First-principles data

According to r2SCAN, an O atom (bonded to 3 Ga; 3.11 Å from the defect) at interstitial H (charge +1; as a hydroxyl; nearest metals Ga at 2.2 Å, Zn at 2.4 Å, Ga at 2.7 Å, In at 2.8 Å and In at 2.9 Å) in non-crystalline In–Ga–Zn oxide with [In]:[Ga]:[Zn] = 1:4:1 (remark: not checked against measurements; a learned potential made the glass; without the cell's charged background, about 0.2 eV higher per unit of positive charge; with the core hole its sign may differ) has an initial-state O 1s core-level binding energy shift relative to the O average in the defect-free film of 0.78 eV and an initial-state O 1s core-level binding energy shift relative to the same atom in the defect-free structure of 0.15 eV.
At the r2SCAN level, an O atom (bonded to 3 Ga; 3.58 Å from the defect) at interstitial H (charge +1; as a hydroxyl; nearest metals Ga at 2.3 Å, Ga at 2.7 Å, In at 2.7 Å, Ga at 2.8 Å and Ga at 2.9 Å) in indium gallium oxide (amorphous, 1 In per 2 Ga) (remark: not checked against measurements; a learned potential made the glass; includes a lasting rearrangement of the glass; without the cell's charged background, about 0.2 eV higher per unit of positive charge; with the core hole its sign may differ) shows an initial-state O 1s core-level binding energy shift relative to the O average in the defect-free film of 0.02 eV and an initial-state O 1s core-level binding energy shift relative to the same atom in the defect-free structure of 0.01 eV.
According to r2SCAN, an O atom (bonded to 1 In and 2 Ga; 2.76 Å from the defect) at an O vacancy holding one H (charge +1; as H on metal; the missing O was bonded to 1 In and 2 Ga; nearest metals Ga at 1.6 Å, In at 2.3 Å, Ga at 2.7 Å, Ga at 2.9 Å and Ga at 3.2 Å) in indium gallium oxide (amorphous, 1 In per 5 Ga) (remark: not checked against measurements; a learned potential made the glass; includes a lasting rearrangement of the glass; without the cell's charged background, about 0.2 eV higher per unit of positive charge; with the core hole its sign may differ) has an initial-state O 1s core-level binding energy shift relative to the O average in the defect-free film of -0.28 eV and an initial-state O 1s core-level binding energy shift relative to the same atom in the defect-free structure of 0.00 eV.
At the r2SCAN level, an O atom (bonded to 4 Zn; 3.17 Å from the defect) at an O vacancy (charge 0; the missing O was bonded to 4 Zn; nearest metals Zn at 1.7 Å, Zn at 1.7 Å, Zn at 1.8 Å, Zn at 2.4 Å and Zn at 3.2 Å) in indium zinc oxide (amorphous, 1 In per 5 Zn) (remark: not checked against measurements; a learned potential made the glass; with the core hole its sign may differ) shows an initial-state O 1s core-level binding energy shift relative to the O average in the defect-free film of 0.15 eV and an initial-state O 1s core-level binding energy shift relative to the same atom in the defect-free structure of -0.01 eV.
At the r2SCAN level, an O atom (bonded to 1 In, 2 Ga and 1 Zn; 2.96 Å from the defect) at interstitial H (charge +1; as a hydroxyl; nearest metals In at 2.6 Å, In at 2.6 Å, In at 2.6 Å, Zn at 2.7 Å and Zn at 3.0 Å) in a-InGaZnO$_4$ obtained at a quenching rate of 3 K ps⁻¹ (remark: not checked against measurements; a learned potential made the glass; without the cell's charged background, about 0.2 eV higher per unit of positive charge; with the core hole its sign may differ) shows an initial-state O 1s core-level binding energy shift relative to the O average in the defect-free film of -0.13 eV and an initial-state O 1s core-level binding energy shift relative to the same atom in the defect-free structure of 0.04 eV.
According to r2SCAN, an O atom (neighbours Ga at 1.87 Å (which has 4 O), Ga at 1.94 Å (6 O), Ga at 1.94 Å (3 O); 2.71 Å from the defect) at interstitial H (charge -1; as H on metal; nearest metals Ga at 1.5 Å, Ga at 2.6 Å, Ga at 3.4 Å, Ga at 3.4 Å and Ga at 3.5 Å) in amorphous Ga$_2$O$_3$ (remark: not checked against measurements; a learned potential made the glass; usually not the lowest form at this charge; without the cell's charged background, about 0.2 eV higher per unit of positive charge; with the core hole its sign may differ) has an initial-state O 1s core-level binding energy shift relative to the O average in the defect-free film of 0.01 eV and an initial-state O 1s core-level binding energy shift relative to the same atom in the defect-free structure of -0.54 eV.
According to r2SCAN, an O atom (of a hydroxyl; neighbours Zn at 1.97 Å (which has 5 O), Zn at 2.00 Å (4 O), Zn at 2.02 Å (4 O); H at 1.000 Å; 1.0 Å from the defect) at interstitial H (charge -1; as a hydroxyl; nearest metals Zn at 2.2 Å, Zn at 2.4 Å, Zn at 2.5 Å, Zn at 2.5 Å and Zn at 2.6 Å) in indium zinc oxide (amorphous, 1 In per 3 Zn) (remark: not checked against measurements; a learned potential made the glass; it may ionize in a larger cell; metals trap two of the electrons, and in HSE06 such forms are almost never as stable as charge +1; without the cell's charged background, about 0.2 eV higher per unit of positive charge; with the core hole its sign may differ) has an initial-state O 1s core-level binding energy shift relative to the O average in the defect-free film of 0.36 eV and an initial-state O 1s core-level binding energy shift relative to the same atom in the defect-free structure of 0.42 eV.
According to r2SCAN, an O atom (bonded to 3 In; 3.05 Å from the defect) at an O vacancy (charge +2; the missing O was bonded to 3 In and 1 Ga; nearest metals In at 2.2 Å, Ga at 2.2 Å, In at 2.3 Å, In at 2.5 Å and In at 3.3 Å) in indium gallium oxide (amorphous, 3 In per 1 Ga) (remark: not checked against measurements; a learned potential made the glass; the structure isn't a minimum in HSE06; without the cell's charged background, about 0.2 eV higher per unit of positive charge; with the core hole its sign may differ) has an initial-state O 1s core-level binding energy shift relative to the O average in the defect-free film of -0.52 eV and an initial-state O 1s core-level binding energy shift relative to the same atom in the defect-free structure of 0.21 eV.
At the r2SCAN level, an O atom (bonded to 1 Ga and 3 Zn; 3.97 Å from the defect) at interstitial H (charge +1; as a hydroxyl; nearest metals Zn at 2.3 Å, Zn at 2.5 Å, Ga at 2.6 Å, Zn at 2.8 Å and Ga at 2.9 Å) in amorphous Ga-Zn oxide (Ga:Zn = 1:2) (remark: not checked against measurements; a learned potential made the glass; includes a lasting rearrangement of the glass; without the cell's charged background, about 0.2 eV higher per unit of positive charge; with the core hole its sign may differ) shows an initial-state O 1s core-level binding energy shift relative to the O average in the defect-free film of 0.46 eV and an initial-state O 1s core-level binding energy shift relative to the same atom in the defect-free structure of 0.37 eV.
At the r2SCAN level, an O atom (bonded to 2 In and 1 Ga; 3.89 Å from the defect) at an O vacancy holding one H (charge +1; as H on metal; the missing O was bonded to 1 In and 2 Ga; nearest metals Ga at 1.9 Å, Ga at 2.5 Å, In at 2.6 Å, In at 2.9 Å and Ga at 3.6 Å) in indium gallium oxide (amorphous, 2 In per 1 Ga) (remark: not checked against measurements; a learned potential made the glass; without the cell's charged background, about 0.2 eV higher per unit of positive charge; with the core hole its sign may differ) shows an initial-state O 1s core-level binding energy shift relative to the O average in the defect-free film of -0.24 eV and an initial-state O 1s core-level binding energy shift relative to the same atom in the defect-free structure of -0.03 eV.
At the r2SCAN level, an O atom (bonded to 2 Ga and 1 Zn; 3.04 Å from the defect) at an O vacancy (charge +2; the missing O was bonded to 2 Ga and 1 Zn; nearest metals Ga at 2.0 Å, Ga at 2.4 Å, Zn at 2.7 Å, Ga at 3.5 Å and Ga at 3.7 Å) in amorphous Ga-Zn oxide (Ga:Zn = 1:1) (remark: not checked against measurements; a learned potential made the glass; without the cell's charged background, about 0.2 eV higher per unit of positive charge; with the core hole its sign may differ) shows an initial-state O 1s core-level binding energy shift relative to the O average in the defect-free film of 0.36 eV and an initial-state O 1s core-level binding energy shift relative to the same atom in the defect-free structure of 0.17 eV.
According to r2SCAN, an O atom (bonded to 3 Ga; 2.80 Å from the defect) at an O vacancy (charge +2; the missing O was bonded to 3 Ga; nearest metals Ga at 2.0 Å, Ga at 2.1 Å, Ga at 2.7 Å, Ga at 2.7 Å and Zn at 3.2 Å) in gallium zinc oxide (amorphous, 5 Ga per 1 Zn) (remark: not checked against measurements; a learned potential made the glass; without the cell's charged background, about 0.2 eV higher per unit of positive charge; with the core hole its sign may differ) has an initial-state O 1s core-level binding energy shift relative to the O average in the defect-free film of 0.23 eV and an initial-state O 1s core-level binding energy shift relative to the same atom in the defect-free structure of 0.11 eV.
At the r2SCAN level, an O atom (bonded to 2 In and 2 Zn; 3.89 Å from the defect) at an O vacancy holding two H (charge +2; as one H on metal and a hydroxyl; the missing O was bonded to 1 In and 3 Zn; nearest metals Zn at 1.7 Å, In at 1.9 Å, Zn at 2.2 Å, Zn at 2.7 Å and In at 3.3 Å) in indium zinc oxide (amorphous, 1 In per 2 Zn) (remark: not checked against measurements; a learned potential made the glass; without the cell's charged background, about 0.2 eV higher per unit of positive charge; with the core hole its sign may differ) shows an initial-state O 1s core-level binding energy shift relative to the O average in the defect-free film of 0.28 eV and an initial-state O 1s core-level binding energy shift relative to the same atom in the defect-free structure of 0.17 eV.
At the r2SCAN level, an O atom (neighbours Ga at 1.84 Å (which has 4 O), Ga at 1.86 Å (4 O), Zn at 2.13 Å (4 O), In at 2.62 Å (6 O)) in non-crystalline In–Ga–Zn oxide with [In]:[Ga]:[Zn] = 3:2:1 (defect-free, melt-quenched sample 3) (remark: not checked against measurements; a learned potential made the glass) shows an initial-state O 1s core-level binding energy shift relative to the O average in the defect-free film of 0.43 eV.
According to r2SCAN, an O atom (bonded to 2 Ga; 2.53 Å from the defect) at an O vacancy (charge 0; the missing O was bonded to 2 Ga and 1 Zn; nearest metals Ga at 1.2 Å, Ga at 1.5 Å, Zn at 2.7 Å, Ga at 3.5 Å and Zn at 3.6 Å) in gallium zinc oxide (amorphous, 2 Ga per 1 Zn) (remark: not checked against measurements; a learned potential made the glass; includes a lasting rearrangement of the glass; with the core hole its sign may differ) has an initial-state O 1s core-level binding energy shift relative to the O average in the defect-free film of -0.99 eV and an initial-state O 1s core-level binding energy shift relative to the same atom in the defect-free structure of -0.33 eV.
At the r2SCAN level, an O atom (bonded to 1 In and 2 Ga; 2.90 Å from the defect) at an O vacancy (charge +2; the missing O was bonded to 1 In and 3 Ga; nearest metals In at 2.0 Å, Ga at 2.3 Å, Ga at 2.3 Å, Ga at 2.6 Å and Ga at 3.4 Å) in non-crystalline In–Ga–Zn oxide with [In]:[Ga]:[Zn] = 1:2:1 (remark: not checked against measurements; a learned potential made the glass; includes a lasting rearrangement of the glass; without the cell's charged background, about 0.2 eV higher per unit of positive charge; with the core hole its sign may differ) shows an initial-state O 1s core-level binding energy shift relative to the O average in the defect-free film of 0.11 eV and an initial-state O 1s core-level binding energy shift relative to the same atom in the defect-free structure of 0.00 eV.
At the r2SCAN level, an O atom (bonded to 3 In; to 4 In without the defect; 2.44 Å from the defect) at interstitial H (charge -1; as a hydroxyl; nearest metals In at 2.4 Å, In at 2.5 Å, In at 2.6 Å, Zn at 2.6 Å and In at 2.9 Å) in indium zinc oxide (amorphous, 2 In per 1 Zn) (remark: not checked against measurements; a learned potential made the glass; the structure isn't a minimum in HSE06; it may ionize in a larger cell; metals trap two of the electrons, and in HSE06 such forms are almost never as stable as charge +1; includes a lasting rearrangement of the glass; without the cell's charged background, about 0.2 eV higher per unit of positive charge; with the core hole its sign may differ) shows an initial-state O 1s core-level binding energy shift relative to the O average in the defect-free film of 0.13 eV and an initial-state O 1s core-level binding energy shift relative to the same atom in the defect-free structure of -0.29 eV.
At the r2SCAN level, an O atom (bonded to 3 In; to 4 In without the defect; 3.02 Å from the defect) at an O vacancy holding one H (charge -1; as H on metal; the missing O was bonded to 3 In; nearest metals In at 2.0 Å, In at 2.1 Å, In at 2.3 Å, In at 3.1 Å and In at 3.3 Å) in non-crystalline In–Ga–Zn oxide with [In]:[Ga]:[Zn] = 4:1:1 (remark: not checked against measurements; a learned potential made the glass; metals trap two of the electrons, and in HSE06 such forms are almost never as stable as charge +1; includes a lasting rearrangement of the glass; without the cell's charged background, about 0.2 eV higher per unit of positive charge; with the core hole its sign may differ) shows an initial-state O 1s core-level binding energy shift relative to the O average in the defect-free film of -0.24 eV and an initial-state O 1s core-level binding energy shift relative to the same atom in the defect-free structure of -0.11 eV.
According to r2SCAN, an O atom (bonded to 1 In and 2 Ga; 2.85 Å from the defect) at interstitial H (charge -1; as a hydroxyl; nearest metals Ga at 2.4 Å, Ga at 2.8 Å, Zn at 2.8 Å, In at 2.9 Å and In at 3.1 Å) in amorphous In-Ga-Zn oxide (In:Ga:Zn = 2:3:1) (remark: not checked against measurements; a learned potential made the glass; it may ionize in a larger cell; metals trap two of the electrons, and in HSE06 such forms are almost never as stable as charge +1; includes a lasting rearrangement of the glass; without the cell's charged background, about 0.2 eV higher per unit of positive charge; with the core hole its sign may differ) has an initial-state O 1s core-level binding energy shift relative to the O average in the defect-free film of 0.37 eV and an initial-state O 1s core-level binding energy shift relative to the same atom in the defect-free structure of 0.20 eV.
At the r2SCAN level, an O atom (bonded to 3 In; 2.02 Å from the defect) at an O vacancy (charge +2; the missing O was bonded to 2 In and 1 Zn; nearest metals In at 2.4 Å, Zn at 2.5 Å, In at 2.6 Å, In at 3.3 Å and In at 3.6 Å) in non-crystalline In–Ga–Zn oxide with [In]:[Ga]:[Zn] = 10:1:1 (remark: not checked against measurements; a learned potential made the glass; the structure isn't a minimum in HSE06; includes a lasting rearrangement of the glass; without the cell's charged background, about 0.2 eV higher per unit of positive charge; with the core hole its sign may differ) shows an initial-state O 1s core-level binding energy shift relative to the O average in the defect-free film of 0.01 eV and an initial-state O 1s core-level binding energy shift relative to the same atom in the defect-free structure of 0.47 eV.
According to r2SCAN, an O atom (bonded to 4 In; 1.97 Å from the defect) at an O vacancy holding one H (charge +1; as H on metal; the missing O was bonded to 3 In and 1 Zn; nearest metals In at 1.8 Å, In at 2.0 Å, Zn at 2.2 Å, In at 2.4 Å and In at 3.4 Å) in indium zinc oxide (amorphous, 5 In per 1 Zn) (remark: not checked against measurements; a learned potential made the glass; includes a lasting rearrangement of the glass; without the cell's charged background, about 0.2 eV higher per unit of positive charge; with the core hole its sign may differ) has an initial-state O 1s core-level binding energy shift relative to the O average in the defect-free film of -0.27 eV and an initial-state O 1s core-level binding energy shift relative to the same atom in the defect-free structure of -0.03 eV.
At the r2SCAN level, an O atom (bonded to 4 Zn; 2.91 Å from the defect) at an O vacancy with one H 2.5 Å away (charge -1; as H on metal; the missing O was bonded to 2 In and 2 Zn; the metals nearest to the vacant site are In at 1.6 Å, In at 1.9 Å, In at 2.5 Å, Zn at 2.5 Å and Zn at 2.8 Å) in non-crystalline In–Ga–Zn oxide with [In]:[Ga]:[Zn] = 5:1:6 (remark: not checked against measurements; a learned potential made the glass; it may ionize in a larger cell; metals trap two of the electrons, and in HSE06 such forms are almost never as stable as charge +1; includes a lasting rearrangement of the glass; without the cell's charged background, about 0.2 eV higher per unit of positive charge; with the core hole its sign may differ) shows an initial-state O 1s core-level binding energy shift relative to the O average in the defect-free film of 0.03 eV and an initial-state O 1s core-level binding energy shift relative to the same atom in the defect-free structure of 0.16 eV.